Simulation summary

Crystal; Symmetry; Case; Functional; Remark; Result
diamond cubic Si; -; Bi_Si–Au_Si complex, charge -1, spin 1/2, about C1 symmetry, nucleus: Si with 4 Si at 2.36 to 2.37 Å, 5.93 Å from the atom with the most spin; r2SCAN on HSE06 geometries; -; spin density integrated over the atom's Voronoi cell 0.036 electrons
4H-SiC; P63mc; Mg on Si's site next to P on C's site, 4H polytype, charge 0, spin 1/2, on the quasi-cubic site of C and the quasi-cubic site of Si, about Cs symmetry, nucleus: Si with 4 C at 1.85 to 1.89 Å, 1.85 Å from the atom with the most spin, mean of 2 alike; r2SCAN on HSE06 geometries; -; spin density integrated over the atom's Voronoi cell -0.002 electrons
Ge-I; -; Vac_Ge–Sb_Ge complex, at the measured lattice, charge -1, spin 1, about C3v symmetry, nucleus: Ge with 4 Ge at 2.45 to 2.48 Å, 4.26 Å from the atom with the most spin, mean of 6 alike; DD-PBE0 on HSE06 geometries; "the ground state is unsure; probably depends on the cell's size"; spin density integrated over the atom's Voronoi cell 0.033 electrons
zinc-blende GaP; -; Hf_Ga center, charge 0, spin 1/2, about D2 symmetry, nucleus: Hf with 4 P at 2.49 Å, part of the defect and with the most spin; r2SCAN on HSE06 geometries; -; spin density integrated over the atom's Voronoi cell 0.530 electrons
cubic Y2O3; #206; Fe_Y center, charge +1, spin 2, on the Y site with 6 O at a mean 2.28 Å, about Ci symmetry, nucleus: Y with 6 O at 2.23 to 2.43 Å, 3.47 Å from the atom with the most spin, mean of 2 alike; r2SCAN on HSE06 geometries; -; spin density integrated over the atom's Voronoi cell 0.002 electrons
rutile SnO2; P42/mnm; Ir on Sn's site, charge +2, spin 1/2, about D2h symmetry, nucleus: Sn with 6 O at 2.04 to 2.16 Å, 3.75 Å from the atom with the most spin, mean of 4 alike; HSE06; -; "spin density integrated over the atom's Voronoi cell -0.001 electrons; site-projected net spin of p character (PAW sphere) -0.001 electrons"
alpha-Al2O3; -; Hg_Al center, charge +1, spin 1, about C3 symmetry, nucleus: Hg with 6 O at 2.06 to 2.17 Å, part of the defect and with the most spin; HSE06; -; "spin density integrated over the atom's Voronoi cell 0.423 electrons; spin-up minus spin-down s occupation in the atom's PAW sphere -0.044 electrons; site-projected net spin of p character (PAW sphere) -0.041 electrons; d-orbital spin population in the atom's PAW sphere 0.474 electrons"
A-type La2O3; -; Zr_La–Y_La complex, charge 0, spin 1/2, about Cs symmetry, nucleus: La with 7 O at 2.38 to 2.68 Å, 4.0 Å from the atom with the most spin, mean of 2 alike; DD-PBE0 on HSE06 geometries; this charge is never the stable one; spin density integrated over the atom's Voronoi cell 0.005 electrons
monoclinic HfO2; #14; N_i–Si_Hf complex, charge +2, spin 1/2, about C1 symmetry, nucleus: Hf with 7 O at 2.01 to 2.31 Å, 3.18 Å from the atom with the most spin; DD-PBE0 on HSE06 geometries; -; spin density integrated over the atom's Voronoi cell 0.012 electrons
wurtzite AlN; P63mc; Mg on Al's site next to a vacancy of N, charge -1, spin 1/2, about Cs symmetry, nucleus: Al with 4 N at 1.88 to 1.89 Å, 3.04 Å from the atom with the most spin; r2SCAN on HSE06 geometries; -; spin density integrated over the atom's Voronoi cell 0.009 electrons
cubic GaAs; -; W_i center, charge +3, spin 3/2, about Td symmetry, nucleus: Ga with 4 As at 2.37 to 2.53 Å and 1 W at 2.69 Å, 2.69 Å from the atom with the most spin, mean of 4 alike; r2SCAN on HSE06 geometries; -; spin density integrated over the atom's Voronoi cell 0.029 electrons
zinc-blende Si0.5Ge0.5; -; Ni_Si center, an ordered alloy, charge +1, spin 1/2, about C3v symmetry, nucleus: Ge with 1 Ni at 2.31 Å and 3 Si at 2.41 Å, 2.31 Å from the atom with the most spin; r2SCAN on HSE06 geometries; sensitive to the k-mesh; spin density integrated over the atom's Voronoi cell 0.158 electrons
ordered Hf0.5Zr0.5O2; #7; H_i–Y_Hf complex, polar orthorhombic phase, Hf and Zr in alternate (001) planes, charge +1, spin 1/2, about C1 symmetry, nucleus: Hf with 7 O at 2.07 to 2.16 Å and 1 H at 2.42 Å, 3.22 Å from the atom with the most spin; DD-PBE0 on HSE06 geometries; -; spin density integrated over the atom's Voronoi cell -0.005 electrons
C; #227; Sc_C center, charge 0, spin 1/2, about Cs symmetry, nucleus: Sc with 12 C at 1.86 to 2.64 Å, part of the defect, 1.86 Å from the atom with the most spin; PBEsol on HSE06 geometries; -; spin density integrated over the atom's Voronoi cell 0.149 electrons
monoclinic ZrO2; P21/c; Nb on Zr's site next to a vacancy of O, charge +2, spin 1/2, on the O site with 3 Zr at a mean 2.09 Å, about C1 symmetry, nucleus: O with 1 Nb at 1.93 Å and 2 Zr at 2.18 to 2.24 Å, 1.93 Å from the atom with the most spin; r2SCAN on HSE06 geometries; -; spin density integrated over the atom's Voronoi cell 0.016 electrons